{"compound": "F14 Nb1 Sr2 Ta1", "space_group": "Pm", "system": "(001) plane strained biaxially by +1.5%, remaining dimensions unchanged", "method": "r2SCAN", "energy relative to the unstrained cell [meV/atom]": 2.314, "mean in-plane stress, positive in tension [GPa]": 1.793}
{"compound": "Ge2 Ti2 Y1", "space_group": "I4/mmm", "method": "rSCAN", "volume [Å³ per atom]": 19.1}
{"compound": "Gd3 Hf1 O1", "space_group": "P-4m2", "method": "LDA (VWN)", "density of states within about 0.4 eV of the Fermi level [states/eV per atom]": 1.083, "largest spin moment on one atom [μB]": 6.963}
{"compound": "Cs2 O1 Rb4 Te2", "space_group": "C2/m", "method": "r2SCAN+D3(BJ)-ATM", "highest zone-centre vibration of the computed cell [cm⁻¹]": 259.2, "energy of mixing from Cs6OTe2 and Rb6OTe2 in the P-3m1 structure [meV/atom]": 5.680}
{"compound": "AlRu", "space_group": "P4/mmm", "method": "r2SCAN", "density [g/cm³]": 8.018, "mean distance to the nearest neighbour [Å]": 2.583, "lattice constant a [Å]": 2.983, "lattice constant c [Å]": 2.980, "mean distance from the Ru site to its 11 nearest neighbours [Å]": 2.691, "measured": "AlRu (B2, Pm-3m): density = 7.95 g/cm³"}
{"compound": "K5H4F", "space_group": "Immm", "method": "HSE06", "computed band gap [eV]": 4.71}
{"compound": "Bi1 Fe1 La3", "space_group": "R3m", "system": "(0001)-plane biaxial strain: +1%", "method": "LDA", "computed band gap [eV]": 0.00}
{"compound": "La3 N1 O1 Se2", "space_group": "C2/m", "method": "r2SCAN", "mean electronic relative permittivity": 6.091, "long-wavelength refractive index (mean over directions)": 2.468}
{"compound": "Cl1 Cs2 O1 Rb1", "space_group": "P4/mbm", "method": "RS-DDH", "median energy of the optical transitions [eV]": 12.52}
{"compound": "Mo2 Ni1 Si2", "space_group": "P4/mbm", "method": "PBEsol", "remark": "without LO-TO splitting", "top optical phonon [cm⁻¹]": 525}
{"compound": "Hf1 Mn4 Zr1", "space_group": "F-43m", "system": "+1% uniaxial deformation along [110]", "method": "TM", "density of states within about 0.2 eV of the Fermi level [states/eV per atom]": 0.914, "spin polarisation near the Fermi level [%]": 40.27, "largest spin moment on one atom [μB]": 1.129}
{"compound": "In1 S6 Y3", "space_group": "R3", "method": "WC", "computed band gap [eV]": 1.84}
{"compound": "Ir3 Li3 Si2 Sn1 Ti3", "space_group": "Imm2", "method": "r2SCAN", "highest zone-centre vibration of the computed cell [cm⁻¹]": 487.6, "energy of mixing from LiTiIrSn and LiTiIrSi in the F-43m structure [meV/atom]": 12.83}
{"compound": "ScIn2GaO6", "space_group": "P-6m2", "method": "r2SCAN", "volume [Å³ per atom]": 12.2}
{"compound": "Al2 La1 Si2", "space_group": "P-3m1", "method": "r2SCAN", "lowest optical phonon at the zone centre (negative if imaginary) [cm⁻¹]": 136.1}
{"compound": "HfTiPd", "space_group": "P4/nmm", "system": "on the lattice of HfTiCu", "method": "PBEsol", "density of states within about 0.2 eV of the Fermi level [states/eV per atom]": 0.831}
{"compound": "F2 H1 Na3", "space_group": "Immm", "system": "+1.6% uniaxial deformation along [001]", "method": "LDA", "energy relative to the unstrained cell [meV/atom]": 0.539, "uniaxial stress, positive in tension [GPa]": 1.119}
{"compound": "F4 Nb1 Rb2", "space_group": "I4/mmm", "method": "HSE06", "remark": "doubtful: it relaxed to a cell whose proportions differ from the given one's by over 8%", "energy of formation [eV per atom]": -2.27}
{"compound": "Mo1 O6 Ti1 V2", "space_group": "R3", "method": "HSE06", "remark": "doubtful", "net moment [μB per atom]": 0.20}
{"compound": "NaLi2V3O6", "space_group": "Cm", "system": "on the lattice of NaLi2Nb3O6", "method": "r2SCAN", "lowest optical phonon at the zone centre (negative if imaginary) [cm⁻¹]": 131.4}
{"compound": "Ag1 Sc1 Se2", "space_group": "P-3m1", "method": "PBE0", "computed smallest direct gap [eV]": 2.661}
{"compound": "Cd1 Ni2 Sc3", "space_group": "P4/mmm", "method": "PBEsol", "volume [Å³ per atom]": 17.2}
{"compound": "Ag4 Au1", "space_group": "I4/m", "system": "under 2.5 GPa", "method": "mBEEF", "density of states within about 0.2 eV of the Fermi level [states/eV per atom]": 0.251}
{"compound": "As2 S2 Se1", "space_group": "R-3m", "system": "in the unit cell of Sb2S2Se", "method": "HSE06+D3", "mean distance to the nearest neighbour [Å]": 2.617, "mean distance from the As site to its 6 nearest neighbours [Å]": 2.701}